formula; symmetry; system; theory; remark; magnetic moment [μB/atom]
Ni4PtCo2Mn; P-4m2, tetragonal; -; r²SCAN; -; 1.30
Ni3MnMg2; P63/mmc, hexagonal; (10-10) face, 12.7 Å thick; HSE; -; 0.86
EuOBr; P4/nmm, tetragonal; -; r2SCAN+SOC; -; 1.99
Ga4CuCo5; P4/mmm, tetragonal; -; BEEF-vdW; -; 0.10
NdH2O2Cl; P21/m, monoclinic; (010) face, 5.7 Å thick; GGA-PBEsol; -; 0.50
PuIn; P4/mmm; (101) surface, 10.5 Å film; BLYP; -; 2.86
AgCo; P3m1, trigonal; -; rev-vdW-DF2; -; 0.84
Nb2RuCo3; P63/mmc; -; r²SCAN; -; 0.76
CoIr3; P-6m2, hexagonal; (11-20) face, 6.7 Å thick; r²SCAN; -; 0.80
NiCoSi; Pnma, orthorhombic; (110) face, 8.8 Å thick; HSE; -; 0.55
FeZn2; Cmcm; (001) surface, 6.3 Å film; GGA-PBEsol; -; 0.79
Al4Cu3Mn; P4/mmm, tetragonal; -; LDA; doubtful: the run may have ended in a false, metastable or unconverged electronic or spin state; 0.00